Simulation summary

Crystal & Symmetry & System & Method & Remark & Result & experiment \\
\hline
IrPtAu2 & P-6m2 & (11-20) surface, 4.1 Å film & DFT (PBE) & doubtful: it includes the strain energy of another functional's geometry & surface energy 1.45 J/m² & - \\
Pd & Fm-3m & neutral Pd vacancy, 27-atom cell, from the pure elements & DFT (PBE) & doubtful: it includes the strain energy of another functional's geometry & formation energy 0.99 eV & Pd (fcc, Fm-3m): vacancy formation energy = 1.85 eV \\
Ga4C3 & R-3m & - & DFT (PBEsol) & - & lowest optical phonon at the zone centre (negative if imaginary) 96.00 cm⁻¹ & - \\
MnCoAlIn & Imma & - & DFT-LDA & doubtful: it includes the strain energy of another functional's geometry & energy of mixing from MnCoAl2 and MnCoIn2 in the P4/mmm structure 108.4 meV/atom & - \\
Zr4Ti4N5 & P-4m2 & C substituting for N (next to 2 Ti and 4 Zr), 20% C & rSCAN & - & density of states within about 0.4 eV of the Fermi level 0.553 states/eV per atom & - \\
NiFe & P-6m2 & (11-20) surface, 7.4 Å film & DFT (PBEsol) & - & mean distance to the nearest neighbour 2.421 Å; distance between the film's outermost nuclei 6.159 Å; shortest distance between two atoms 2.408 Å & - \\
ε-tantalum nitride & P-62m & point defect v_N⁰, calculated in a cell of 36 atoms & DFT (PBEsol) & - & mean outward shift of the defect site's first shell of neighbours -0.023 Å; largest shift of a host atom 0.106 Å & - \\
CuAl2S4 & - & sheet & AM05 & - & density of states within about 0.4 eV of the Fermi level 0.382 states/eV per atom & - \\